First-principles data

Crystal, Case, Functional, Remark, Result
a-InGaZnO (In:Ga:Zn = 4:1:1), "O atom (neighbours In at 2.10 Å (which has 5 O), In at 2.12 Å (6 O), In at 2.26 Å (6 O), In at 2.28 Å (5 O); 3.62 Å from the defect) at interstitial H (charge -1; as H on metal; nearest metals Zn at 1.7 Å, In at 2.1 Å, Ga at 2.2 Å, In at 3.2 Å and In at 3.7 Å)", r2SCAN meta-GGA, "not checked against measurements; a learned potential made the glass; usually not the lowest form at this charge; includes a lasting rearrangement of the glass; without the cell's charged background, about 0.2 eV higher per unit of positive charge; with the core hole its sign may differ", initial-state O 1s core-level binding energy shift relative to the O average in the defect-free film 0.11 eV; defect-induced initial-state shift in the O 1s binding energy of the same atom 0.81 eV
"InGaZnO4 (amorphous, low density, 4.75 g/cm³)", "O atom (bonded to 1 In, 1 Ga and 1 Zn; 3.81 Å from the defect) at interstitial H (charge -1; as a hydroxyl; nearest metals Ga at 2.4 Å, Zn at 2.7 Å, In at 2.7 Å, In at 2.9 Å and Ga at 2.9 Å)", r2SCAN meta-GGA, "not checked against measurements; a learned potential made the glass; it may ionize in a larger cell; metals trap two of the electrons, and in HSE06 such forms are almost never as stable as charge +1; without the cell's charged background, about 0.2 eV higher per unit of positive charge; with the core hole its sign may differ", initial-state O 1s core-level binding energy shift relative to the O average in the defect-free film -0.19 eV; defect-induced initial-state shift in the O 1s binding energy of the same atom 0.04 eV
a-InGaZnO (In:Ga:Zn = 5:1:3), "O atom (bonded to 3 In and 1 Zn; 3.53 Å from the defect) at an O vacancy holding two H (charge +2; as one H on metal and a hydroxyl; the missing O was bonded to 2 In and 1 Zn; nearest metals In at 2.0 Å, In at 2.1 Å, Zn at 2.3 Å, In at 3.2 Å and Zn at 3.3 Å)", r2SCAN meta-GGA, "not checked against measurements; a learned potential made the glass; without the cell's charged background, about 0.2 eV higher per unit of positive charge; with the core hole its sign may differ", initial-state O 1s core-level binding energy shift relative to the O average in the defect-free film -0.08 eV; defect-induced initial-state shift in the O 1s binding energy of the same atom -0.01 eV
amorphous In-Ga-Zn oxide (In:Ga:Zn = 1:3:2), "O atom (bonded to 1 In, 1 Ga and 1 Zn; 2.53 Å from the defect) at interstitial H (charge -1; as H on metal; nearest metals Ga at 1.6 Å, Ga at 2.5 Å, Zn at 2.8 Å, Zn at 2.9 Å and Zn at 3.4 Å)", r2SCAN meta-GGA, "not checked against measurements; a learned potential made the glass; usually not the lowest form at this charge; includes a lasting rearrangement of the glass; without the cell's charged background, about 0.2 eV higher per unit of positive charge; with the core hole its sign may differ", initial-state O 1s core-level binding energy shift relative to the O average in the defect-free film -0.28 eV; defect-induced initial-state shift in the O 1s binding energy of the same atom -0.05 eV
a-GaZnO (Ga:Zn = 1:2), "O atom (bonded to 4 Zn; 3.12 Å from the defect) at interstitial H (charge -1; as H on metal; nearest metals Zn at 1.7 Å, Zn at 1.7 Å, Zn at 2.6 Å, Ga at 2.6 Å and Zn at 3.4 Å)", r2SCAN meta-GGA, "not checked against measurements; a learned potential made the glass; usually not the lowest form at this charge; without the cell's charged background, about 0.2 eV higher per unit of positive charge; with the core hole its sign may differ", initial-state O 1s core-level binding energy shift relative to the O average in the defect-free film 0.20 eV; defect-induced initial-state shift in the O 1s binding energy of the same atom -0.11 eV
a-InZnO (In:Zn = 1:5), "O atom (bonded to 2 In and 1 Zn; 3.44 Å from the defect) at an O vacancy holding one H (charge -1; as H on metal; the missing O was bonded to 3 In; nearest metals In at 2.1 Å, In at 2.1 Å, In at 2.3 Å, In at 3.5 Å and Zn at 3.5 Å)", r2SCAN meta-GGA, "not checked against measurements; a learned potential made the glass; it may ionize in a larger cell; metals trap two of the electrons, and in HSE06 such forms are almost never as stable as charge +1; without the cell's charged background, about 0.2 eV higher per unit of positive charge; with the core hole its sign may differ", initial-state O 1s core-level binding energy shift relative to the O average in the defect-free film -0.44 eV; defect-induced initial-state shift in the O 1s binding energy of the same atom -0.08 eV
am-In2O3, "O atom (neighbours In at 2.10 Å (which has 5 O), In at 2.17 Å (5 O), In at 2.27 Å (5 O), In at 2.39 Å (6 O); 2.72 Å from the defect) at an O vacancy (charge 0; the missing O was bonded to 4 In; nearest metals In at 2.0 Å, In at 2.0 Å, In at 2.4 Å, In at 2.7 Å and In at 4.0 Å)", r2SCAN meta-GGA, not checked against measurements; a learned potential made the glass; it may ionize in a larger cell; with the core hole its sign may differ, initial-state O 1s core-level binding energy shift relative to the O average in the defect-free film 0.55 eV; defect-induced initial-state shift in the O 1s binding energy of the same atom 0.27 eV
a-InGaZnO (In:Ga:Zn = 1:1:4), "O atom (bonded to 4 Zn; 3.11 Å from the defect) at an O vacancy (charge 0; the missing O was bonded to 1 Ga and 3 Zn; nearest metals Zn at 1.5 Å, Ga at 1.6 Å, Zn at 2.2 Å, Zn at 2.6 Å and Zn at 2.8 Å)", r2SCAN meta-GGA, not checked against measurements; a learned potential made the glass; includes a lasting rearrangement of the glass; with the core hole its sign may differ, initial-state O 1s core-level binding energy shift relative to the O average in the defect-free film -0.32 eV; defect-induced initial-state shift in the O 1s binding energy of the same atom -0.16 eV
amorphous In-Zn oxide (In:Zn = 1:1), "O atom (bonded to 1 In and 3 Zn; 3.08 Å from the defect) at an O vacancy (charge +2; the missing O was bonded to 1 In and 3 Zn; nearest metals Zn at 1.9 Å, In at 2.1 Å, Zn at 2.2 Å, Zn at 3.1 Å and Zn at 3.2 Å)", r2SCAN meta-GGA, "not checked against measurements; a learned potential made the glass; without the cell's charged background, about 0.2 eV higher per unit of positive charge; with the core hole its sign may differ", initial-state O 1s core-level binding energy shift relative to the O average in the defect-free film 0.02 eV; defect-induced initial-state shift in the O 1s binding energy of the same atom -0.04 eV
a-InGaZnO (In:Ga:Zn = 3:1:2), "O atom (bonded to 3 In and 1 Zn; 2.43 Å from the defect) at interstitial H (charge -1; as H on metal; nearest metals In at 1.8 Å, In at 2.0 Å, In at 2.8 Å, In at 3.0 Å and In at 3.4 Å)", r2SCAN meta-GGA, "not checked against measurements; a learned potential made the glass; usually not the lowest form at this charge; includes a lasting rearrangement of the glass; without the cell's charged background, about 0.2 eV higher per unit of positive charge; with the core hole its sign may differ", initial-state O 1s core-level binding energy shift relative to the O average in the defect-free film 0.04 eV; defect-induced initial-state shift in the O 1s binding energy of the same atom 0.01 eV
a-InGaO (In:Ga = 1:2), "O atom (bonded to 2 Ga; to 1 In and 2 Ga without the defect; 1.58 Å from the defect) at interstitial H (charge +1; as a hydroxyl; nearest metals Ga at 2.3 Å, In at 2.5 Å, Ga at 2.7 Å, Ga at 2.8 Å and In at 3.1 Å)", r2SCAN meta-GGA, "not checked against measurements; a learned potential made the glass; without the cell's charged background, about 0.2 eV higher per unit of positive charge; with the core hole its sign may differ", initial-state O 1s core-level binding energy shift relative to the O average in the defect-free film -0.16 eV; defect-induced initial-state shift in the O 1s binding energy of the same atom -0.07 eV
a-InZnO (In:Zn = 2:1), "O atom (neighbours Zn at 1.94 Å (which has 4 O), Zn at 2.05 Å (4 O), In at 2.16 Å (6 O), In at 2.33 Å (6 O)), defect-free, melt-quenched sample 1", r2SCAN meta-GGA, not checked against measurements; a learned potential made the glass, initial-state O 1s core-level binding energy shift relative to the O average in the defect-free film 0.21 eV
amorphous In-Ga-Zn oxide (In:Ga:Zn = 1:2:1), "O atom (bonded to 2 In and 1 Ga; 3.30 Å from the defect) at an O vacancy (charge +2; the missing O was bonded to 1 In and 2 Ga; nearest metals In at 1.8 Å, Ga at 2.1 Å, Ga at 2.9 Å, Zn at 3.2 Å and Ga at 3.3 Å)", r2SCAN meta-GGA, "not checked against measurements; a learned potential made the glass; without the cell's charged background, about 0.2 eV higher per unit of positive charge; with the core hole its sign may differ", initial-state O 1s core-level binding energy shift relative to the O average in the defect-free film -0.02 eV; defect-induced initial-state shift in the O 1s binding energy of the same atom 0.48 eV
a-InGaZnO (In:Ga:Zn = 1:1:2), "O atom (bonded to 1 In, 1 Ga and 2 Zn; 2.29 Å from the defect) at interstitial H (charge -1; as H on metal; nearest metals Ga at 1.6 Å, Zn at 2.1 Å, Ga at 2.6 Å, Zn at 2.7 Å and Ga at 3.1 Å)", r2SCAN meta-GGA, "not checked against measurements; a learned potential made the glass; usually not the lowest form at this charge; without the cell's charged background, about 0.2 eV higher per unit of positive charge; with the core hole its sign may differ", initial-state O 1s core-level binding energy shift relative to the O average in the defect-free film -0.24 eV; defect-induced initial-state shift in the O 1s binding energy of the same atom -0.18 eV
a-InGaZnO (In:Ga:Zn = 5:1:6), "O atom (bonded to 1 In and 3 Zn; 3.11 Å from the defect) at an O vacancy holding one H (charge +1; as H on metal; the missing O was bonded to 2 In and 2 Zn; nearest metals Zn at 2.0 Å, In at 2.3 Å, Zn at 2.4 Å, In at 2.5 Å and Zn at 2.9 Å)", r2SCAN meta-GGA, "not checked against measurements; a learned potential made the glass; without the cell's charged background, about 0.2 eV higher per unit of positive charge; with the core hole its sign may differ", initial-state O 1s core-level binding energy shift relative to the O average in the defect-free film 0.44 eV; defect-induced initial-state shift in the O 1s binding energy of the same atom 0.12 eV
amorphous In-Ga-Zn oxide (In:Ga:Zn = 2:1:3), "O atom (bonded to 1 In, 1 Ga and 2 Zn; 2.80 Å from the defect) at interstitial H (charge -1; as H on metal; nearest metals Zn at 1.6 Å, Zn at 1.9 Å, Zn at 2.8 Å, Zn at 3.0 Å and In at 3.1 Å)", r2SCAN meta-GGA, "not checked against measurements; a learned potential made the glass; the structure isn't a minimum in HSE06; usually not the lowest form at this charge; without the cell's charged background, about 0.2 eV higher per unit of positive charge; with the core hole its sign may differ", initial-state O 1s core-level binding energy shift relative to the O average in the defect-free film 0.56 eV; defect-induced initial-state shift in the O 1s binding energy of the same atom -0.16 eV